Calculated properties

Crystal; System; Method; Remark; Result
the reaction CH3N* → CH2N* + H* on Hf/N-terminated HfN(100); -; optB88-vdW//rev-vdW-DF2; "the same calculation in rev-vdW-DF2 missed its lab check; the program warned about an electronic state"; activation barrier from the adsorbed reactant 0.49 eV
CH3N(C)CH2CH2N(CH)CH3(ads) → CH3N(C)CH2CH2NCH3(ads) + CH(ads) on mixed-terminated (Al/Ni) NiAl(110); -; r2SCAN+rVV10//rev-vdW-DF2; the same calculation in rev-vdW-DF2 missed its lab check; activation barrier from the adsorbed reactant 0.75 eV
cleavage of Al(CH3)I2* into AlI2* and CH3* on γ-TiAl(110) terminated by Al; -; rev-vdW-DF2; this method missed its lab check; "activation barrier from the adsorbed reactant 0.28 eV; energy of the transition state relative to the gas-phase reactant -1.63 eV"
elementary step CHNH2* + * → CHNH* + H* on Mo3Si(110) with Si termination; -; optB88-vdW//rev-vdW-DF2; the same calculation in rev-vdW-DF2 missed its lab check; activation barrier from the adsorbed reactant 1.20 eV
the reaction CCHCHCCHC(C)O* → CCHCHCCHCC* + O* on Rh(211); -; RPBE//rev-vdW-DF2; -; activation barrier from the adsorbed reactant 1.08 eV
elementary step Al(CH3)Cl2* + * → Al(CH3)Cl* + Cl* on Al3Ti(110) with Al termination; -; rev-vdW-DF2; this method missed its lab check; "activation barrier from the adsorbed reactant 0.23 eV; energy of the transition state relative to the gas-phase reactant -1.54 eV"
N(CH3)2(a) → CH3NCH2(a) + H(a) on RhAl(110)-Al/Rh; -; optB88-vdW//rev-vdW-DF2; the same calculation in rev-vdW-DF2 missed its lab check; activation barrier from the adsorbed reactant 0.69 eV
reaction HCl* → Cl* + H* on Si-terminated tetragonal MoSi2(112) precovered with 3.2 Cl per nm²; lateral cell area: 1.24 nm²; optB88-vdW//rev-vdW-DF2; the same calculation in rev-vdW-DF2 missed its lab check on clean surfaces' barriers; "activation barrier from the adsorbed reactant 0.43 eV; reverse activation barrier from the separately adsorbed products 1.64 eV; energy of the transition state less that on the clean surface, both relative to the gas 0.08 eV"
elementary step TaCl2* + * → TaCl* + Cl* on TaSi2(10-12) with Si termination; -; r2SCAN+rVV10//rev-vdW-DF2; the same calculation in rev-vdW-DF2 missed its lab check; activation barrier from the adsorbed reactant 0.20 eV
reaction Al(EtCp)(CH3)2* → Al(CH3)2* + (EtCp)* on Al/Ir-terminated IrAl(110); -; optB88-vdW//rev-vdW-DF2; the same calculation in rev-vdW-DF2 missed its lab check; "activation barrier from the adsorbed reactant 0.47 eV; energy of the transition state relative to the gas-phase reactant -2.39 eV"
decomposition of surface-bound CH2CHCO to surface-bound CHCHCO and hydrogen adatom on Co(0001); -; optB88-vdW//rev-vdW-DF2; the same calculation in rev-vdW-DF2 missed its lab check; activation barrier from the adsorbed reactant 0.45 eV
formation of AlCl* and N(CH3)2* from Al(N(CH3)2)Cl* on the Al3Ta(110) surface terminated by aluminum; -; optB88-vdW//rev-vdW-DF2; the same calculation in rev-vdW-DF2 missed its lab check; activation barrier from the adsorbed reactant 1.13 eV
CHNH2(a) → CHNH(a) + H(a) on NiSi(111)-Ni/Si; -; RPBE//rev-vdW-DF2; -; activation barrier from the adsorbed reactant 1.06 eV
elementary step Mo(NH2)I2* → Mo(HI)(NH)I* on β-Mo2N(001) with Mo/N termination; -; optB88-vdW//rev-vdW-DF2; "the same calculation in rev-vdW-DF2 missed its lab check; the program warned about an electronic state; the barrier may be far too high, as the path may not begin at the reactant's lowest pose; only an estimate, as no saddle converged"; activation barrier from the adsorbed reactant 2.79 eV
the reaction SiHCl* → SiCl* + H* on Ir(111); -; RPBE//rev-vdW-DF2; the saddle is mainly another motion than the bond's breaking; activation barrier from the adsorbed reactant 0.01 eV
Ti(CH3)Cl* → Ti(CH3)* + Cl* on the Si-terminated C54-TiSi2(111) surface; -; optB88-vdW//rev-vdW-DF2; the same calculation in rev-vdW-DF2 missed its lab check; activation barrier from the adsorbed reactant 0.80 eV
decomposition of the SiO adsorbate to O and Si adatoms on molybdenum (110); -; RPBE//rev-vdW-DF2; -; "activation barrier from the adsorbed reactant 0.13 eV; energy of the transition state relative to the gas-phase reactant -2.57 eV"
decomposition of surface-bound CH2CH to surface-bound CH2C and hydrogen adatom on Ru(0001); -; optB88-vdW//rev-vdW-DF2; the same calculation in rev-vdW-DF2 missed its lab check; activation barrier from the adsorbed reactant 0.12 eV
reaction Sc(Me-amd)3* → Sc(CH3NC(CH3)NCH2)(Me-amd)2* + H* on Al/Sc-terminated Al3Sc(111); Me-amd: N,N'-dimethylacetamidinate; r2SCAN+rVV10//rev-vdW-DF2; the same calculation in rev-vdW-DF2 missed its lab check; "activation barrier from the adsorbed reactant 1.01 eV; energy of the transition state relative to the gas-phase reactant -1.73 eV"
the reaction CH3C(O)CHC(CH2)O* → CH3CCHC(CH2)O* + O* on Si-terminated NiSi2(111); -; optB88-vdW//rev-vdW-DF2; the same calculation in rev-vdW-DF2 missed its lab check; activation barrier from the adsorbed reactant 0.98 eV
CH3CH(CH3)NCCHNC(CH)CH3(a) → CH3CH(CH3)NCCHNC(C)CH3(a) + H(a) on CoAl(110)-Al/Co; -; RPBE//rev-vdW-DF2; the program warned about an electronic state; activation barrier from the adsorbed reactant 0.85 eV
dissociation of adsorbed SiCl2F2 into adsorbed SiCl2F and an adsorbed F atom on Si-terminated MnP-type RhSi(011) (axes b < a < c); -; rev-vdW-DF2; "this method missed its lab check; further bonds break past the saddle"; "activation barrier from the adsorbed reactant 0.81 eV; energy of the transition state relative to the gas-phase reactant 0.44 eV"
the reaction SiF2I2* → SiF2I* + I* on Ru/Si-terminated CsCl-type RuSi(110); -; optB88-vdW//rev-vdW-DF2; "the same calculation in rev-vdW-DF2 missed its lab check; an adsorbed state has a lower form, perhaps behind a barrier; it probably has a faster way to split"; activation barrier from the adsorbed reactant 0.17 eV
the reaction HCHO* → CH2* + O* on Si-terminated tetragonal WSi2(112); -; r2SCAN+rVV10//rev-vdW-DF2; "the same calculation in rev-vdW-DF2 missed its lab check; the surface itself rearranges"; "activation barrier from the adsorbed reactant 0.90 eV; energy of the transition state relative to the gas-phase reactant -1.20 eV"